Computed values

Cs2 Fe1 Se2 (Ibam) / PBEsol / net magnetization: 0.8 Bohr magnetons per atom
CO2 (Cmce) / r2SCAN / electron band mass: 0.70 m_0